{"compound": "NbMo₃ intermetallic", "space_group": "Fm-3m", "system": "(110) slab, 6.7 Å film", "method": "HSE12s", "D(E) averaged from about 0.2 eV below to about 0.2 eV above EF [states/eV per atom]": 0.931}
{"compound": "LaPTe", "system": "(010) film, about 8 Å thick (on the ordered crystal's own axes), with Se for the outermost Te", "method": "PBEsol", "electron affinity χ [eV]": 3.92}
{"compound": "Pt₄Cu₅Al intermetallic", "space_group": "P-1", "method": "MACE-MPA-0 (machine-learned potential)", "formation enthalpy [eV atom⁻¹]": -0.35}
{"compound": "Nb2CoIrPb2", "space_group": "P-4m2", "method": "PBEsol", "V/N [Å3/atom]": 19.2}
{"compound": "La₅Ir₂Sn intermetallic", "space_group": "Fmmm", "system": "neutral vacancy on the lanthanum sublattice (3-fold site), 32-atom cell, from the pure elements", "method": "r2SCAN", "defect formation enthalpy ΔHf [eV]": 1.55}
{"compound": "potassium titanium sulfide (KTiS₂)", "space_group": "R3m", "method": "r2SCAN", "length of lattice vector a [Å]": 3.587, "lattice parameter c [Å]": 22.16}
{"compound": "potassium chromium sulfide (KCrS₂)", "space_group": "P-3m1", "system": "(11-20) slab, 7.2 Å film", "method": "HSE06", "calculated VBM–CBM gap [eV]": 1.32}
{"compound": "Bi₂Sc₂Sb₂Te₉", "space_group": "Cm", "method": "rVV10", "remark": "doubtful: differences from other cells or methods may come from unequal k-meshes, smearings or other settings", "electron band mass [m_0]": 0.84}
{"compound": "scandium indium sulfide (Sc₂In₂S)", "space_group": "R-3m", "system": "(11-20) slab, 5.2 Å film", "method": "r2SCAN+SOC", "D(E) averaged from about 0.2 eV below to about 0.2 eV above EF [states/eV per atom]": 0.772}
{"compound": "Sc₈CN₃S₃", "space_group": "R-3m", "system": "neutral vacancy on the sulfur sublattice, 30-atom cell", "method": "r2SCAN", "avg. 1NN radial relaxation around the defect (+ outward, − inward) [Å]": -0.028, "max. displacement of host atoms [Å]": 0.045}
{"compound": "ordered CdS₀.₂₅Te₀.₇₅", "space_group": "P-4m2", "system": "neutral vacancy on the cadmium sublattice (next to 2 S and 2 Te), 32-atom cell", "method": "HSE06", "calculated largest gap near EF [eV]": 1.464, "calculated energy of the lowest unoccupied state relative to the highest occupied state [eV]": 0.000}
{"compound": "lanthanum aluminum oxide (La₃Al₂O₇)", "space_group": "I4/mmm", "system": "indium substitutional on aluminum, 1 in 8", "method": "PBEsol", "ΔE_sub [eV]": 5.50}
{"compound": "Fe4Co3", "system": "(001) film, about 10 Å thick ({100} on the underlying cubic axes), with Ru for the outermost Fe", "method": "PBEsol+SOC", "total magnetic moment per atom [Bohr magnetons per atom]": 1.83}
{"compound": "TaW3S5Te3", "space_group": "Pm", "system": "neutral Te vacancy (site 1 of 3), 24-atom cell", "method": "LDA", "D(E) averaged from about 0.4 eV below to about 0.4 eV above EF [states/eV per atom]": 0.394}
{"compound": "Li6VSbO8", "space_group": "P2", "method": "B1WC", "remark": "doubtful: it includes the strain energy of another functional's geometry", "Li₃VO₄–Li₃SbO₄ mixing energy (P2/c endmembers as reference) [meV atom⁻¹]": 7.307}
{"compound": "(010)-oriented ordered Pb₂CdS₁.₅Se₁.₅ surface", "space_group": "C2/m", "system": "6.2 Å film", "method": "HISS+SOC", "calculated minimum direct band gap [eV]": 0.269}